First-principles data

Crystal & Symmetry & Method & Mean distance from the Pd site to its 7 nearest neighbours [Å] \\
\hline
ZrNb2PdSi4 & No. 6 & PBEsol & 2.599 \\